Relaxed structures from a DFT study of these cases:
- H2 adsorbed on AlN(0001), with NH2 on three in four of the top Al atoms and NH3 on the rest, carrying the product of N-H* + Ru(EtCp)(NC4H4) → N-Ru(EtCp)* + pyrrole
- the reaction Ru(EtCp)* + H2 → RuH(EtCp)* + H* (with that H on an atom that held the fragment) on AlN(0001), with NH2 on three in four of the top Al atoms and NH3 on the rest, carrying the product of N-H* + Ru(EtCp)(NC4H4) → N-Ru(EtCp)* + pyrrole
- the reaction Ru(EtCp)* + H2 → RuH* + EtCpH on AlN(0001), with NH2 on three in four of the top Al atoms and NH3 on the rest, carrying the product of N-H* + Ru(EtCp)(NC4H4) → N-Ru(EtCp)* + pyrrole

They can include metastable forms and reference structures, such as a clean host or a free molecule. Learned potentials proposed many of the starting structures, and made any amorphous part.

A slab (Al48C7H44N60Ru), relaxed in r2SCAN+rVV10 with the first 57 atoms held:
160
Lattice="10.7517 0 0 -5.3759 9.3113 0 0 0 30" pbc="T T F"
H 1.787 0.009 6
H -0.886 1.552 6
H 1.786 3.095 6
H 7.163 3.113 6
H 4.49 4.656 6
H 1.787 6.216 6
H 7.163 6.199 6
H -0.885 7.759 6
H 1.787 9.303 6
N 7.169 0.002 7.022
N 4.48 1.552 7.023
N 9.854 1.552 7.022
N 1.793 3.106 7.022
N 7.169 3.103 7.022
N -0.896 4.656 7.023
N 4.478 4.656 7.022
N -3.583 6.209 7.023
N 1.793 6.206 7.022
N -0.897 7.76 7.023
N 4.48 7.759 7.023
N -3.583 9.31 7.023
Al 3.621 0.063 7.587
Al 0.896 1.552 7.617
Al 6.199 1.552 7.587
Al 3.62 3.04 7.587
Al -1.755 3.167 7.587
Al 0.823 4.656 7.587
Al 6.272 4.656 7.617
Al -1.755 6.144 7.587
Al 3.62 6.271 7.587
Al 0.896 7.76 7.617
Al 6.199 7.759 7.587
Al 3.621 9.248 7.587
N 3.584 0 9.482
N 8.96 0 9.482
N 0.896 1.552 9.482
N 6.272 1.552 9.482
N -1.792 3.104 9.482
N 3.584 3.104 9.482
N 0.896 4.656 9.482
N 6.272 4.656 9.482
N -1.792 6.208 9.482
N 3.584 6.208 9.482
N -4.48 7.759 9.482
N 0.896 7.759 9.482
Al 1.792 0 10.07
Al 7.168 0 10.07
Al -0.896 1.552 10.07
Al 4.48 1.552 10.07
Al 1.792 3.104 10.07
Al 7.168 3.104 10.07
Al -0.896 4.656 10.07
Al 4.48 4.656 10.07
Al -3.584 6.208 10.07
Al 1.792 6.208 10.07
Al -0.896 7.759 10.07
Al 4.48 7.759 10.07
N 1.789 0.009 11.947
N -0.892 1.551 11.946
N 7.166 6.202 11.946
N -0.888 7.76 11.948
N 7.168 -0.001 11.952
N 4.48 1.553 11.961
N 1.787 3.103 11.952
N 7.164 3.106 11.952
N -0.896 4.654 11.957
N 4.481 4.652 11.951
N 1.791 6.214 11.952
N 4.481 7.755 11.954
Al 8.964 0.003 12.557
Al 0.891 1.556 12.587
Al 6.278 1.553 12.569
Al 3.576 3.107 12.568
Al 8.957 3.094 12.565
Al 0.901 4.66 12.565
Al 6.269 4.655 12.582
Al -1.794 6.213 12.555
Al 3.583 6.199 12.565
Al -4.471 7.761 12.551
Al 0.899 7.763 12.583
Al -1.796 9.305 12.557
N 8.954 3.094 14.441
N 0.897 4.673 14.45
N -1.791 6.219 14.432
N -4.463 7.764 14.424
N -1.797 9.301 14.437
N 3.596 9.301 14.432
N 6.275 1.55 14.462
N 0.887 1.56 14.465
N 3.568 3.098 14.453
N 6.265 4.66 14.459
N 3.587 6.194 14.45
N 0.906 7.773 14.468
Al 4.475 1.542 14.971
Al -0.906 4.654 14.963
Al 4.497 7.752 14.965
Al 1.784 0.01 15.059
Al 7.204 0.014 15.067
Al 9.838 1.539 15.127
Al 1.767 3.111 15.087
Al 7.171 3.115 15.094
Al 4.481 4.638 15.085
Al -3.582 6.212 15.06
Al 1.8 6.221 15.078
Al -0.887 7.762 15.067
N 7.37 0.031 16.95
N 1.842 0.124 16.924
N 4.312 1.524 16.912
N 1.623 3.205 16.927
N 7.207 3.245 16.925
N 4.496 4.474 16.933
N -0.995 4.685 16.891
N 7.076 6.235 16.922
N 1.891 6.344 16.931
N -0.854 7.699 16.932
N 4.642 7.661 16.88
N 9.817 1.511 16.961
H 3.365 1.106 17.119
H 5.505 7.104 17.113
H 4.401 2.495 17.24
H -1.894 4.244 17.156
H -0.967 5.662 17.218
H 0.993 0.583 17.255
H -0.163 2.094 17.279
H -0.225 4.13 17.275
H 7.108 5.27 17.252
H 3.812 7.261 17.313
H 1.913 8.368 17.258
H 4.739 8.605 17.283
H 6.635 0.552 17.409
H 4.983 0.945 17.399
H 6.316 3.415 17.376
H 1.744 4.096 17.383
H 3.627 4.252 17.396
H 2.611 5.798 17.383
H -2.891 6.683 17.382
H 0.021 7.977 17.356
H -1.572 8.219 17.421
H -3.527 8.55 17.418
H 7.744 2.574 17.468
H 5.041 5.091 17.519
H 1.062 6.305 17.507
H 1.874 2.462 17.563
Ru 8.813 0.761 18.486
H -1.759 4.156 19.328
H 6.763 3.049 19.91
H 5.502 8.829 20.018
C 9.929 0.031 20.111
H 3.071 7.643 20.07
C 3.259 8.705 20.142
C 7.657 0.414 20.3
C 9.752 1.44 20.278
C 8.329 1.683 20.339
C -2.217 4.21 20.316
H 6.587 0.272 20.362
H -0.217 2.18 20.354
H -2.79 5.137 20.376
C 7.646 2.999 20.556
H -1.415 4.264 21.056
H 7.269 3.024 21.587

A slab (Al48H36N60Ru), relaxed in r2SCAN+rVV10 with the first 57 atoms held:
145
Lattice="10.7517 0 0 -5.3759 9.3113 0 0 0 30" pbc="T T F"
H 1.787 0.009 6
H -0.886 1.552 6
H 1.786 3.095 6
H 7.163 3.113 6
H 4.49 4.656 6
H 1.787 6.216 6
H 7.163 6.199 6
H -0.885 7.759 6
H 1.787 9.303 6
N 7.169 0.002 7.022
N 4.48 1.552 7.023
N 9.854 1.552 7.022
N 1.793 3.106 7.022
N 7.169 3.103 7.022
N -0.896 4.656 7.023
N 4.478 4.656 7.022
N -3.583 6.209 7.023
N 1.793 6.206 7.022
N -0.897 7.76 7.023
N 4.48 7.759 7.023
N -3.583 9.31 7.023
Al 3.621 0.063 7.587
Al 0.896 1.552 7.617
Al 6.199 1.552 7.587
Al 3.62 3.04 7.587
Al -1.755 3.167 7.587
Al 0.823 4.656 7.587
Al 6.272 4.656 7.617
Al -1.755 6.144 7.587
Al 3.62 6.271 7.587
Al 0.896 7.76 7.617
Al 6.199 7.759 7.587
Al 3.621 9.248 7.587
N 3.584 0 9.482
N 8.96 0 9.482
N 0.896 1.552 9.482
N 6.272 1.552 9.482
N -1.792 3.104 9.482
N 3.584 3.104 9.482
N 0.896 4.656 9.482
N 6.272 4.656 9.482
N -1.792 6.208 9.482
N 3.584 6.208 9.482
N -4.48 7.759 9.482
N 0.896 7.759 9.482
Al 1.792 0 10.07
Al 7.168 0 10.07
Al -0.896 1.552 10.07
Al 4.48 1.552 10.07
Al 1.792 3.104 10.07
Al 7.168 3.104 10.07
Al -0.896 4.656 10.07
Al 4.48 4.656 10.07
Al -3.584 6.208 10.07
Al 1.792 6.208 10.07
Al -0.896 7.759 10.07
Al 4.48 7.759 10.07
N 1.793 0.007 11.946
N -0.891 1.549 11.949
N 1.789 3.103 11.949
N 1.79 6.212 11.95
N 7.164 6.202 11.947
N -0.891 7.76 11.946
N 4.481 1.554 11.962
N 7.164 3.106 11.954
N -0.899 4.653 11.955
N 4.482 4.654 11.952
N 4.481 7.759 11.956
N 1.792 9.309 11.955
Al 8.963 0.004 12.566
Al 0.896 1.554 12.582
Al 6.278 1.553 12.569
Al 3.577 3.109 12.569
Al 8.958 3.093 12.566
Al 0.897 4.656 12.558
Al 6.27 4.655 12.585
Al -1.796 6.212 12.554
Al 3.583 6.203 12.562
Al -4.471 7.763 12.555
Al 0.894 7.759 12.574
Al -1.794 9.307 12.561
N 8.96 3.088 14.444
N 0.887 4.665 14.44
N -1.793 6.218 14.43
N 3.583 6.204 14.446
N -4.464 7.769 14.427
N -1.787 9.306 14.442
N 6.279 1.546 14.465
N 0.901 1.557 14.454
N 3.571 3.105 14.457
N 6.265 4.656 14.464
N 0.897 7.76 14.454
N 3.587 9.306 14.452
Al 4.479 1.549 14.981
Al -0.913 4.653 14.966
Al 4.498 7.756 14.982
Al 1.796 0.01 15.071
Al -0.887 1.537 15.117
Al 1.765 3.11 15.083
Al 7.179 3.106 15.099
Al 4.477 4.652 15.08
Al -3.585 6.212 15.063
Al 1.791 6.207 15.054
Al -0.891 7.761 15.07
Al 1.808 9.31 15.05
N 1.881 0.134 16.93
N 9.885 1.438 16.94
N 4.349 1.618 16.926
N 1.593 3.185 16.919
N 7.152 3.28 16.929
N 4.472 4.553 16.933
N -1.028 4.678 16.901
N 1.862 6.293 16.91
N 7.083 6.266 16.919
N -0.895 7.715 16.929
N 4.638 7.684 16.894
N 1.856 9.178 16.959
H 5.545 7.204 17.124
H 1.974 8.158 17.113
H 1.003 0.572 17.22
H 3.456 1.126 17.176
H 4.312 2.617 17.168
H 6.234 3.59 17.243
H -1.917 4.203 17.16
H -1.049 5.651 17.232
H 6.292 0.032 17.313
H -0.234 4.156 17.284
H 7.11 5.321 17.296
H 2.638 5.795 17.323
H -2.868 6.73 17.336
H 3.879 7.183 17.342
H 4.598 8.625 17.327
H -0.302 2.151 17.412
H 1.775 4.048 17.408
H 3.632 4.312 17.436
H -0.029 7.709 17.444
H -1.531 8.323 17.427
H -3.488 8.566 17.434
H 5.115 1.241 17.47
H 1.813 2.403 17.519
H 5.035 5.166 17.507
H 1.058 6.131 17.498
H 7.436 2.575 17.623
Ru 8.53 0.848 18.161
H 3.523 8.925 19.101

A slab (Al48H36N60Ru), relaxed in r2SCAN+rVV10 with the first 57 atoms held:
145
Lattice="10.7517 0 0 -5.3759 9.3113 0 0 0 30" pbc="T T F"
H 1.787 0.009 6
H -0.886 1.552 6
H 1.786 3.095 6
H 7.163 3.113 6
H 4.49 4.656 6
H 1.787 6.216 6
H 7.163 6.199 6
H -0.885 7.759 6
H 1.787 9.303 6
N 7.169 0.002 7.022
N 4.48 1.552 7.023
N 9.854 1.552 7.022
N 1.793 3.106 7.022
N 7.169 3.103 7.022
N -0.896 4.656 7.023
N 4.478 4.656 7.022
N -3.583 6.209 7.023
N 1.793 6.206 7.022
N -0.897 7.76 7.023
N 4.48 7.759 7.023
N -3.583 9.31 7.023
Al 3.621 0.063 7.587
Al 0.896 1.552 7.617
Al 6.199 1.552 7.587
Al 3.62 3.04 7.587
Al -1.755 3.167 7.587
Al 0.823 4.656 7.587
Al 6.272 4.656 7.617
Al -1.755 6.144 7.587
Al 3.62 6.271 7.587
Al 0.896 7.76 7.617
Al 6.199 7.759 7.587
Al 3.621 9.248 7.587
N 3.584 0 9.482
N 8.96 0 9.482
N 0.896 1.552 9.482
N 6.272 1.552 9.482
N -1.792 3.104 9.482
N 3.584 3.104 9.482
N 0.896 4.656 9.482
N 6.272 4.656 9.482
N -1.792 6.208 9.482
N 3.584 6.208 9.482
N -4.48 7.759 9.482
N 0.896 7.759 9.482
Al 1.792 0 10.07
Al 7.168 0 10.07
Al -0.896 1.552 10.07
Al 4.48 1.552 10.07
Al 1.792 3.104 10.07
Al 7.168 3.104 10.07
Al -0.896 4.656 10.07
Al 4.48 4.656 10.07
Al -3.584 6.208 10.07
Al 1.792 6.208 10.07
Al -0.896 7.759 10.07
Al 4.48 7.759 10.07
N 1.795 6.211 11.95
N 7.162 6.202 11.949
N -0.892 7.761 11.945
N 1.791 0.007 11.951
N -0.89 1.549 11.95
N 4.479 1.554 11.962
N 1.788 3.1 11.951
N 7.165 3.106 11.952
N -0.897 4.654 11.956
N 4.483 4.654 11.953
N 4.481 7.761 11.96
N 1.792 9.31 11.956
Al -1.797 6.213 12.549
Al 8.963 0.007 12.572
Al 0.894 1.553 12.591
Al 6.275 1.554 12.562
Al 3.576 3.11 12.567
Al 8.958 3.093 12.563
Al 0.902 4.656 12.553
Al 6.271 4.652 12.585
Al 3.587 6.204 12.565
Al -4.472 7.762 12.56
Al 0.895 7.757 12.569
Al -1.795 9.306 12.56
N 8.962 3.095 14.441
N 0.897 4.666 14.434
N -1.794 6.218 14.424
N -4.464 7.764 14.437
N 0.896 7.755 14.447
N -1.786 9.304 14.444
N 8.959 0.002 14.46
N 0.898 1.555 14.469
N 6.273 1.552 14.453
N 3.57 3.107 14.455
N 6.27 4.646 14.466
N 3.592 6.204 14.452
Al -0.904 4.657 14.942
Al 7.174 0.003 15.038
Al 4.478 1.55 14.974
Al 4.496 7.762 14.989
Al 1.798 0.008 15.078
Al -0.892 1.551 15.146
Al 1.769 3.111 15.084
Al 7.189 3.098 15.091
Al 4.483 4.646 15.084
Al 1.797 6.209 15.05
Al 7.168 6.204 15.062
Al -0.89 7.757 15.062
N 1.902 0.113 16.939
N 4.369 1.621 16.92
N 7.204 3.058 16.928
N 1.61 3.185 16.926
N 4.548 4.535 16.936
N -0.909 4.721 16.88
N 7.099 6.207 16.921
N 1.924 6.288 16.904
N -0.89 7.681 16.925
N 4.641 7.772 16.908
N 1.761 9.175 16.937
N 9.853 1.429 16.963
H 4.301 2.624 17.146
H 1.961 8.177 17.124
H 3.498 1.106 17.192
H -0.102 4.17 17.211
H -1.771 4.297 17.215
H -0.901 5.709 17.181
H 2.757 5.83 17.249
H 5.515 7.269 17.164
H 4.67 8.758 17.233
H 0.784 9.246 17.22
H 1.027 0.544 17.252
H 7.103 5.25 17.263
H 5.17 1.296 17.45
H 6.363 3.314 17.428
H 1.917 4.013 17.413
H 5.183 5.136 17.446
H -2.845 6.644 17.354
H 3.864 7.358 17.412
H -0.024 7.635 17.438
H -1.514 8.283 17.445
H -3.458 8.536 17.427
H -0.276 2.055 17.475
H 1.82 2.375 17.494
H 3.74 4.37 17.516
H 1.177 6.061 17.544
H 7.953 2.941 17.62
Ru 8.287 1.018 18.108
H 3.55 9.139 18.961
